crystal & symmetry & theory & remark & enthalpy of mixing ΔH$_{mix}$ from the C2/m end members Sc$_{2}$V$_{2}$O$_{7}$ and Sc$_{2}$Nb$_{2}$O$_{7}$ [meV per atom] \\
\hline
Sc2NbVO7 & Cm & LAK & doubtful: it includes the strain energy of another functional's geometry & -65.33 \\